DFT results

r²SCAN predicts that Sr6Pd5 (Immm) has a plasma energy ħω_p of 2.27 eV, a Fermi-surface rms average of vF of 4.24 ×10⁵ m/s, a ρ·λ of 45.7 ×10⁻¹⁶ Ω m², an ωp,min of 2.15 eV, a largest principal value of ωp of 2.40 eV and a product of resistivity and electron mean free path along the most favourable axis of 41.3 ×10⁻¹⁶ Ω m².
r²SCAN predicts that titanium gold oxide (Ti2AuO) (Cmcm) has a plasma energy ħω_p of 2.93 eV, a Fermi-surface rms average of vF of 2.65 ×10⁵ m/s, a ρ·λ of 17.0 ×10⁻¹⁶ Ω m², an ωp,min of 1.68 eV, a largest principal value of ωp of 3.55 eV and a product of resistivity and electron mean free path along the most favourable axis of 12.2 ×10⁻¹⁶ Ω m².
r²SCAN predicts that gallium iridium oxide (GaIrO4) (P21/c) has a plasma energy ħω_p of 0.76 eV, a Fermi-surface rms average of vF of 1.79 ×10⁵ m/s, a ρ·λ of 172 ×10⁻¹⁶ Ω m², an ωp,min of 0.38 eV, a largest principal value of ωp of 1.02 eV and a product of resistivity and electron mean free path along the most favourable axis of 111 ×10⁻¹⁶ Ω m².
r²SCAN predicts that calcium nickel zinc germanide (Ca2Ni3ZnGe4) (P-4m2) has a plasma energy ħω_p of 5.02 eV, a Fermi-surface rms average of vF of 6.04 ×10⁵ m/s, a ρ·λ of 12.3 ×10⁻¹⁶ Ω m², an ωp,min of 3.96 eV, a largest principal value of ωp of 5.47 eV and a product of resistivity and electron mean free path along the most favourable axis of 10.4 ×10⁻¹⁶ Ω m².
r²SCAN predicts that intermetallic Y6ScIn (P4/mmm) has a plasma energy ħω_p of 1.83 eV, a Fermi-surface rms average of vF of 2.13 ×10⁵ m/s, a ρ·λ of 33.6 ×10⁻¹⁶ Ω m², an ωp,min of 1.59 eV, a largest principal value of ωp of 1.93 eV and a product of resistivity and electron mean free path along the most favourable axis of 30.3 ×10⁻¹⁶ Ω m².
r²SCAN predicts that intermetallic Y6IrIn2 (Amm2) has a plasma energy ħω_p of 2.48 eV, a Fermi-surface rms average of vF of 2.75 ×10⁵ m/s, a ρ·λ of 26.2 ×10⁻¹⁶ Ω m², an ωp,min of 1.42 eV, a largest principal value of ωp of 3.78 eV and a product of resistivity and electron mean free path along the most favourable axis of 12.9 ×10⁻¹⁶ Ω m².
r²SCAN gives intermetallic Sc6Ir5Ga (Immm) a plasma energy ħω_p of 2.61 eV, a Fermi-surface rms average of vF of 4.77 ×10⁵ m/s, a ρ·λ of 37.9 ×10⁻¹⁶ Ω m², an ωp,min of 2.49 eV, a largest principal value of ωp of 2.83 eV and a product of resistivity and electron mean free path along the most favourable axis of 36.9 ×10⁻¹⁶ Ω m².
r²SCAN predicts that intermetallic Sc2MgPt2 (P4/mbm) has a plasma energy ħω_p of 4.27 eV, a Fermi-surface rms average of vF of 4.01 ×10⁵ m/s, a ρ·λ of 12.8 ×10⁻¹⁶ Ω m², an ωp,min of 3.55 eV, a largest principal value of ωp of 4.59 eV and a product of resistivity and electron mean free path along the most favourable axis of 12.0 ×10⁻¹⁶ Ω m².
r²SCAN gives strontium copper tantalum sulfide (Sr2CuTaS5) (Cmc21) a plasma energy ħω_p of 0.58 eV, a Fermi-surface rms average of vF of 1.84 ×10⁵ m/s, a ρ·λ of 289 ×10⁻¹⁶ Ω m², an ωp,min of 0.33 eV, a largest principal value of ωp of 0.87 eV and a product of resistivity and electron mean free path along the most favourable axis of 148 ×10⁻¹⁶ Ω m².
r²SCAN gives Tb4Co3Ga16 (P4/mmm) a plasma energy ħω_p of 2.73 eV, a Fermi-surface rms average of vF of 5.64 ×10⁵ m/s, a ρ·λ of 39.4 ×10⁻¹⁶ Ω m², an ωp,min of 1.55 eV, a largest principal value of ωp of 3.16 eV and a product of resistivity and electron mean free path along the most favourable axis of 30.2 ×10⁻¹⁶ Ω m².
r²SCAN gives intermetallic Fe4Ni7Rh (P-1) a plasma energy ħω_p of 4.94 eV, a Fermi-surface rms average of vF of 3.92 ×10⁵ m/s, a ρ·λ of 12.2 ×10⁻¹⁶ Ω m², an ωp,min of 4.74 eV, a largest principal value of ωp of 5.26 eV and a product of resistivity and electron mean free path along the most favourable axis of 11.6 ×10⁻¹⁶ Ω m².
r²SCAN+U predicts that nickel palladium oxide (NiPdO3) (Imm2) has a plasma energy ħω_p of 0.66 eV, a Fermi-surface rms average of vF of 2.09 ×10⁵ m/s, a ρ·λ of 262 ×10⁻¹⁶ Ω m², an ωp,min of 0.31 eV, a largest principal value of ωp of 1.05 eV and a product of resistivity and electron mean free path along the most favourable axis of 112 ×10⁻¹⁶ Ω m².
r²SCAN predicts that FeIr2 (C2/m) has a plasma energy ħω_p of 3.90 eV, a Fermi-surface rms average of vF of 3.42 ×10⁵ m/s, a ρ·λ of 12.2 ×10⁻¹⁶ Ω m², an ωp,min of 2.30 eV, a largest principal value of ωp of 5.68 eV and a product of resistivity and electron mean free path along the most favourable axis of 6.13 ×10⁻¹⁶ Ω m².
r²SCAN predicts that calcium copper silicide (Ca6Cu2Si7) (C2/m) has a plasma energy ħω_p of 3.31 eV, a Fermi-surface rms average of vF of 5.41 ×10⁵ m/s, a ρ·λ of 27.2 ×10⁻¹⁶ Ω m², an ωp,min of 0.94 eV, a largest principal value of ωp of 4.28 eV and a product of resistivity and electron mean free path along the most favourable axis of 15.1 ×10⁻¹⁶ Ω m².
r²SCAN predicts that NaZn13-type LaCo13 has a plasma energy ħω_p of 3.23 eV, a Fermi-surface rms average of vF of 2.44 ×10⁵ m/s, a ρ·λ of 17.4 ×10⁻¹⁶ Ω m² and a current spin polarization of 65 %.
r²SCAN gives calcium yttrium copper silicide (CaYCuSi3) (Fmmm) a plasma energy ħω_p of 3.48 eV, a Fermi-surface rms average of vF of 4.82 ×10⁵ m/s, a ρ·λ of 20.9 ×10⁻¹⁶ Ω m², an ωp,min of 2.61 eV, a largest principal value of ωp of 3.93 eV and a product of resistivity and electron mean free path along the most favourable axis of 16.2 ×10⁻¹⁶ Ω m².